Calculated properties

an additional Ga atom in porous low-k organosilicate (SiCOH) containing two CH3 groups for every three Si (+2 charge state, Fermi level at the middle of the gap, averaged over supercells using the most stable site in each) was studied in r2SCAN+rVV10 on r2SCAN geometries (remark: not checked against measurements; the glass is a bond-switching model), where its E_sol vs. bulk Ga equals 4.95 eV and its solution energy referenced to the isolated Ga atom equals 1.92 eV.
Al–N bond cleavage in Al(OH)2(H2O)-NHAl(OH)2(H2O) (a cluster model of AlN) by H3PO4 in aqueous solution (3 additional explicit water molecules, 1 M etchant, pathway in which the metal first binds the incoming group) was studied in PBE0-D3(BJ)/SMD//B3LYP-D4 (remark: this method missed its lab check; includes the metal's uptake of water; the metal may hold too few waters; forms with a further bridge, which can be much lower, were left out), where its ΔG of the reactant complex vs. separated reactants (25 °C) equals -29.1 kJ mol⁻¹, its free energy of the Al–O bond-forming transition state TS1 relative to the isolated reactants at 25 °C equals -12.1 kJ mol⁻¹, its Gibbs free energy of the intermediate (bond intact, new non-water ligand on the metal) relative to the separated reactants at 25 °C equals -61.2 kJ mol⁻¹, its ΔG‡(TS2) with respect to the separated reactants for Al–N bond scission at 25 °C equals -9.0 kJ mol⁻¹ and its G_rel of the product complex (25 °C, reference: infinitely separated reactants) equals -96.7 kJ mol⁻¹.
Within B2GP-PLYP-D3(BJ)//ωB97X-D3(BJ), the gas-phase ion-pair formation e⁻ + Hf(NMe2)3(OMe) → Hf(NMe2)2(OMe)⁺ + NMe2⁻ + e⁻ (remark: not checked against measurements) is found to have a thermochemical reaction threshold ΔE(0 K) of 9.08 eV.
the gas-phase dissociation GaF3(NCMe) → GaF3 + MeCN (NCMe: acetonitrile) was studied in ωB97M-V//ωB97X-D3(BJ) (remark: not checked against measurements), where its energy required to break the bond at T = 0 K equals 1.16 eV.